{"formula": "NbRu2RhAl2", "sg": "P4mm", "case": "Co substituting for Ru (14-fold site), 1 in 8", "xc": "BEEF-vdW", "density of states N(E) averaged over approximately E_F ± 0.4 eV [states/eV per atom]": 0.587}